{"formula": "α-cristobalite SiO2(101) surface with 4.9 single silanol groups per nm²", "case": "Ga atom (in C2H6GaO; bonded to O and C, and to 2 O of the surface) of the adsorbed product of the step O-GaEt2* + H2O → O-GaEt(OH)* + C2H6 (earlier: GaEt3 binds at O-H and loses Et as C2H6), coverage 0.61 per nm²", "xc": "r2SCAN ΔSCF on r2SCAN+rVV10 geometries", "remark": "not checked against measurements; the product may have lower forms", "core-level Ga 2p3/2 binding-energy shift (relative to Ga bonded to 3 C in gaseous GaEt3) [eV]": 0.75, "initial-state part of the Ga 2p3/2 shift (relative to Ga bonded to 3 C in gaseous GaEt3) [eV]": 0.77, "final-state (screening) part of the Ga 2p3/2 shift (relative to Ga bonded to 3 C in gaseous GaEt3) [eV]": -0.02}
{"formula": "amorphous Al2O3 surface at a coverage of 7.2 F atoms per nm²", "case": "surface Al atom (bonded to 4 O and F, and to O of the adsorbate; 1.9 Å below the adsorbate-free surface's top heavy atom) beside intact adsorbed N2O, coverage 0.90 per nm²", "xc": "HSE06 ΔSCF on r2SCAN+rVV10 geometries", "remark": "its lab check passed, but had no case like this; one small patch, and a learned potential made the glass; the surface is metastable, as it has a lower form", "core-level Al 2p3/2 binding-energy shift (relative to the substrate's own line) [eV]": 0.85}
{"formula": "TiBr4 + AlCl3 → AlBrCl3 + TiBr3 reaction with all species adsorbed on Al-terminated Al3Ti(110)", "xc": "optB88-vdW//rev-vdW-DF2", "remark": "the same calculation in rev-vdW-DF2 missed its lab check; the program warned about an electronic state; close to its periodic image, so may depend on the cell's size", "activation barrier from the separately adsorbed reactants [eV]": 1.00}
{"formula": "adsorbate-free GaN(11-20)", "case": "reaction Mg(C5H5)2(g) → MgC5H5* + C5H5* (dissociative adsorption; MgC5H5 goes to the Ga atom and C5H5 to the N atom) at two top atoms that surface each other across a trough (bare Ga and bare N), 1.14 nm² cell", "xc": "r2SCAN+rVV10", "remark": "not checked against measurements; one fragment hasn't reached its own site", "reaction energy (from the separated reactants to the product) [eV]": -0.60}
{"formula": "CsCl-type RuAl Σ3 (111)[1-10] symmetric tilt boundary with Ni replacing Ru", "case": "6.49 solute atoms per nm²", "xc": "r²SCAN", "remark": "the solute's site lies off the boundary plane", "shortest Ni-Ru distance [Å]": 2.30, "shortest Ni-Al distance [Å]": 2.43, "Bader charge of the Ni solute [e]": -1.22, "expansion normal to the boundary, relative to the clean one [Å]": -0.18}
{"formula": "the gas-phase dissociation CoI⁻ → Co + I⁻", "xc": "ωB97M-V//ωB97X-D3(BJ)", "remark": "not checked against measurements; a ground state's spin is unsure", "dissociation energy at 0 K [eV]": 1.45}
{"formula": "aqueous conversion of [Au(C2O4)(OH)(H2O)] (square planar, singlet, ligand bound by 2 carboxyl O) to [Au(C2HO4)(OH)2(H2O)] (square planar, singlet, ligand bound by 1 carboxyl O, protonated at carboxyl O)", "case": "balanced by liquid water; ligand, in any protonation state: oxalate", "xc": "ωB97M-V/SMD//B3LYP-D4 with 12 explicit outer waters and a learned potential's vibrations", "remark": "not checked against measurements; unsure by about 10 kJ/mol", "standard Gibbs energy change at 25 °C [kJ/mol]": 35.0}
{"formula": "gaseous Sb(OMe)3", "case": "name: trimethoxoantimony", "xc": "ωB97M-V//ωB97X-D3(BJ)", "change in the cation's energy on relaxing from the neutral's geometry [eV]": -0.61}
{"formula": "AlN (wurtzite), Mg content 16.7% and Ge content 16.7% of cation sites", "case": "stress-free, one quasi-random Al32Mg8Ge8N48 cell, single domain", "xc": "GGA-PBEsol", "remark": "the same calculation in r2SCAN+rVV10 missed its lab check", "piezoelectric constant d33 [pm/V]": 5.9, "piezoelectric constant d31 [pm/V]": -2.6, "piezoelectric constant d15 [pm/V]": -3.6, "piezoelectric constant d33,f of a clamped film (along c) [pm/V]": 4.36}
{"formula": "amorphous In-Ga-Zn oxide (In:Ga:Zn = 1:1:2)", "case": "O atom (bonded to 1 In and 3 Zn at 2.02 to 2.17 Å), defect-free, quenched sample 2", "xc": "r2SCAN with semicore states", "remark": "such values missed their lab check; a learned potential made the glass", "quadrupole coupling C_Q of ¹⁷O [MHz]": 1.69}
{"formula": "organosilicate glass (SiCOH) with two methyl groups to three Si (modelled as Si27C18O45H54)", "case": "one CO molecule, at one cell's lowest site, centred 2.84 Å from the nearest atom of the undisturbed glass, closest contact O to H 2.72 Å", "xc": "r2SCAN+rVV10", "remark": "not checked against measurements; the glass is a bond-switching model", "solution energy (from the free gas, negative if bound) [eV]": -0.28, "zero-point correction to the solution energy [eV]": 0.03}
{"formula": "rutile SnO2", "sg": "P42/mnm, No. 136", "case": "In_{Sn}, charge -1, no free-carrier scattering, 1e20 defects/cm³, averaged over directions", "xc": "PBEsol (partly with r2SCAN force constants) + T-matrix and Boltzmann transport", "remark": "the same calculation in r2SCAN missed its lab check on dopants that give free carriers; the defect's scattering is probably a little low", "lattice thermal conductivity at 300 K (free paths limited by boundaries to 20 nm) [W/(m K)]": 10.4, "lattice thermal conductivity at 300 K (free paths limited by boundaries to 100 nm) [W/(m K)]": 19.3, "lattice thermal conductivity at 300 K (free paths limited by boundaries to 1000 nm) [W/(m K)]": 29.6}
{"formula": "amorphous indium-zinc oxide (1:2 In:Zn)", "case": "Zn atom (bonded to 4 O at 1.89 to 2.11 Å), defect-free, quenched sample 2", "xc": "r2SCAN with semicore states", "remark": "such values missed their lab check; a learned potential made the glass", "quadrupole coupling C_Q of ⁶⁷Zn [MHz]": 28.8}
{"formula": "gaseous Cr(CO)4", "xc": "PBE0-D3(BJ)", "shortest Cr-C distance (centre to ligand) [Å]": 1.809, "longest Cr-C distance (centre to ligand) [Å]": 1.890, "intrinsic atomic orbital charge on the central Cr [e]": 0.43, "Bader charge on the central Cr [e]": 1.12}
{"formula": "single Ir atom on freestanding pristine monolayer 1T-PtSe2", "case": "at its deepest site", "xc": "r2SCAN+rVV10", "remark": "a lower state that displaces an atom of the sheet isn't counted", "distance from the sheet's mid-plane [Å]": 0.46, "Bader charge of Ir [e]": 0.26, "Hirshfeld moment of Ir [μB]": 0.10, "net spin moment [μB]": 1, "shortest Ir-Se distance [Å]": 2.35, "shortest Ir-Pt distance [Å]": 2.55}
{"formula": "Pca2₁ HfO2 with Gd on 6.25% and Ta on 6.25% of the cation sites", "case": "stress-free, one quasi-random Hf28Gd2Ta2O64 cell, single domain, axis 1 the long one and 3 along the polarization as counted from fluorite", "xc": "r²SCAN", "remark": "not checked against measurements", "piezoelectric constant e33 [C/m²]": -1.36, "piezoelectric constant e31 [C/m²]": -1.97, "piezoelectric constant e32 [C/m²]": -1.50, "piezoelectric constant e15 [C/m²]": -0.30, "piezoelectric constant e24 [C/m²]": 0.67}